DFT results

Hf3SiO8 in Immm, No. 71 / r2SCAN / computed smallest valence-to-conduction band gap at the same k-point: 3.333 eV